## BaPt2Zn2 (space group I4/mmm)
PBEsol results
resistivity ρ at 300 K: 17.7 μΩ cm

## tetragonal In1 Mg1 Ni2 (space group #123)
PBEsol results
resistivity ρ at 300 K: 7.5 μΩ cm

## tetragonal Au2 Mo1 Nb2 (space group #139)
r2SCAN results
resistivity ρ at 300 K: 34.7 μΩ cm

## orthorhombic Nb1 Ni1 Si1 (space group #74)
r2SCAN results
resistivity ρ at 300 K: 25.8 μΩ cm

## tetragonal Ni2 Rh1 Zn3 (space group #123)
PBEsol results
resistivity ρ at 300 K: 6.5 μΩ cm

## tetragonal Cu1 Ni1 Zn2 (space group #123)
r2SCAN results
resistivity ρ at 300 K: 5.1 μΩ cm

## orthorhombic Ir1 Si2 (space group #64)
PBEsol results
resistivity ρ at 300 K: 15.5 μΩ cm

## hexagonal Hf4 In1 Mg1 N2 (space group #187), in the MgTi4InN2 lattice
r2SCAN results
resistivity ρ at 300 K: 36.8 μΩ cm

## tetragonal Ca1 Se2 Y1 (space group #123)
PBEsol results
resistivity ρ at 300 K: 20.5 μΩ cm

## cubic Au4 La1 Pd1 (space group #216)
PBEsol results
resistivity ρ at 300 K: 37.5 μΩ cm

## cubic Ag1 Mg1 Pd2 (space group #225)
r2SCAN results
resistivity ρ at 300 K: 3.5 μΩ cm

## hexagonal Al1 Si1 Y1 (space group #187)
PBEsol results
remark: doubtful
resistivity ρ at 300 K: 24.2 μΩ cm

## tetragonal Al1 Rh3 (space group #139), in the Ag3Al lattice
PBEsol results
resistivity ρ at 300 K: 146.7 μΩ cm

## Zr6PdSb (space group Pm-3), on the lattice of Ti6PdSb
PBEsol results
resistivity ρ at 300 K: 29.6 μΩ cm

## MoNi2Ga (space group P4/mmm)
PBEsol results
resistivity ρ at 300 K: 17.5 μΩ cm

## tetragonal Ni1 Pd1 Si1 (space group #131)
PBEsol results
resistivity ρ at 300 K: 6.6 μΩ cm

## cubic Mo7 Nb1 (space group #229)
PBEsol results
resistivity ρ at 300 K: 4.8 μΩ cm

## tetragonal Ca1 Sc1 Se2 (space group #123)
PBEsol results
resistivity ρ at 300 K: 40.3 μΩ cm

## rhombohedral Al1 Li2 Zn3 (space group #166)
PBEsol results
resistivity ρ at 300 K: 11.9 μΩ cm

## tetragonal Ir1 Pd2 Zn1 (space group #139)
PBEsol results
resistivity ρ at 300 K: 37.6 μΩ cm

## Ti3Mo (space group Immm), on the lattice of V3Mo
r2SCAN results
resistivity ρ at 300 K: 38.2 μΩ cm

## hexagonal Al1 B4 Hf1 (space group #191), (2+2) SL
PBEsol results
resistivity ρ at 300 K: 11.1 μΩ cm

## orthorhombic C1 Hf1 Si1 V1 (space group #31)
PBEsol results
resistivity ρ at 300 K: 90.6 μΩ cm

## cubic Al1 Nb6 W1 (space group #200)
r2SCAN results
resistivity ρ at 300 K: 54.6 μΩ cm

## AgSn2 (space group C2/m)
PBEsol results
resistivity ρ at 300 K: 18.6 μΩ cm

## tetragonal Al1 N1 Ti3 (space group #127), in the Ti3GaN lattice
PBEsol results
remark: doubtful
resistivity ρ at 300 K: 86.0 μΩ cm

## NbTaW2Si2 (space group Fmm2)
r2SCAN results
resistivity ρ at 300 K: 51.0 μΩ cm

## trigonal Mg2 Pd2 Sc1 (space group #164)
PBEsol results
resistivity ρ at 300 K: 14.0 μΩ cm

## HfNbGe2 (space group R-3m)
r2SCAN results
resistivity ρ at 300 K: 52.0 μΩ cm

## VNb2N3 (space group Cm)
PBEsol results
remark: doubtful
resistivity ρ at 300 K: 30.1 μΩ cm

## tetragonal Ga1 Ti1 Zn2 (space group #123)
r2SCAN results
resistivity ρ at 300 K: 10.6 μΩ cm

## NbRh2Cu (space group P4/mmm)
PBEsol results
resistivity ρ at 300 K: 11.5 μΩ cm